DFT results

## a-InZnO (In:Zn = 1:1), O atom (bonded to 1 In and 3 Zn at 1.95 to 2.13 Å), non-defective cell, melt-quench realization 4
LAK on r²SCAN geometries results
remark: such values missed their lab check; a learned potential made the glass; the sign means little, as η is near 1
¹⁷O quadrupolar coupling constant C_Q: -2.56 MHz